Calculated properties

Compound	Symmetry	Case	Method	Remark	Highest-frequency Γ mode without LO–TO splitting [1/cm]
Si4GeSn3	P2	+2.4% uniaxial strain along [001]	r²SCAN	without LO-TO splitting	414